compound  case  method  remark  effective coordination number of Sr  largest displacement of Sr from its ideal site [Å]  mean bond length of Hf [Å]  shortest bond of Hf [Å]  effective coordination number of Hf  largest displacement of Hf from its ideal site [Å]
perovskite SrHfO3:Ca (2 Ca_Sr per 8 f.u.)  one quasirandom arrangement, vanishing stress tensor, sp. gr. P21/m  r2SCAN+rVV10  not checked against measurements  7.8  0.21  2.079  2.059  6  0.04